β-Si3N4 (P63/m), point defect Br(i), in the lowest-energy configuration along its migration path
functional: r²SCAN
remark: not checked against measurements
algebraically smallest eigenvalue of P_ij, the elastic dipole tensor, in the +1 charge state with E_F at the valence-band edge (positive if the crystal expands): 3.3 eV
intermediate principal component of the defect elastic dipole in charge state +1, Fermi energy at the valence-band maximum, positive for a defect that expands the host: 10.6 eV
largest principal value of the elastic dipole tensor in charge state +1 with the Fermi level at the VBM (positive for lattice expansion): 19.9 eV

hexagonal GaN, point defect Fe(Ga), most stable geometry for each charge state
functional: HSEsol
remark: not checked against measurements
minimum principal component of the elastic dipole tensor for q = 0 (positive = expansive): 0.9 eV
intermediate eigenvalue of the elastic dipole tensor in charge state 0 (positive for lattice expansion): 1.3 eV
largest principal value of the elastic dipole tensor in charge state 0 (positive for lattice expansion): 1.3 eV

cubic In2O3, point defect Ca(In), most stable geometry for each charge state
functional: DD-r²SCAN
remark: not checked against measurements
algebraically smallest eigenvalue of P_ij, the elastic dipole tensor, in the -1 charge state with E_F at the valence-band edge (positive if the crystal expands): 5.9 eV
intermediate principal component of the defect elastic dipole in charge state -1, Fermi energy at the valence-band maximum, positive for a defect that expands the host: 6.8 eV
largest principal value of the elastic dipole tensor in charge state -1 with the Fermi level at the VBM (positive for lattice expansion): 6.8 eV

4H-SiC (P63mc), point defect P(C), most stable geometry for each charge state
functional: HSE
remark: not checked against measurements
algebraically smallest eigenvalue of P_ij, the elastic dipole tensor, in the +1 charge state with E_F at the valence-band edge (positive if the crystal expands): 13.9 eV
intermediate principal component of the defect elastic dipole in charge state +1, Fermi energy at the valence-band maximum, positive for a defect that expands the host: 18.1 eV
largest principal value of the elastic dipole tensor in charge state +1 with the Fermi level at the VBM (positive for lattice expansion): 18.1 eV